First-principles data

[DFT-r2SCAN] Rh₂Si on top of 4H-SiC(0001): specific interface energy γ_i = 1.32 J m⁻²
[DFT-r2SCAN] YAg on top of 4H-SiC(0001): specific interface energy γ_i = 1.62 J m⁻²
[DFT-r2SCAN] PtSn on AlP(110): specific interface energy γ_i = 0.64 J m⁻²
[DFT-r2SCAN] pentatungsten trisilicide on top of H-terminated diamond(100): specific interface energy γ_i = 2.26 J m⁻²